First-principles data

formula & case & functional & remark & quadrupole coupling C_Q of ¹⁷O [MHz] \\
\hline
a-InGaZnO$_{4}$ cooled at a rate of 270 × 10¹² K/s & O atom (bonded to 3 In and 1 Ga; 3.06 Å from the defect) at an O vacancy holding two H (charge +2; as one H on metal and a hydroxyl; the missing O was bonded to 2 In, 1 Ga and 1 Zn; nearest metals Ga at 1.7 Å, Zn at 2.2 Å, In at 2.3 Å, In at 2.3 Å and In at 3.7 Å) & HSE06 on r²SCAN geometries & such values missed their lab check; a learned potential made the glass & 2.34 \\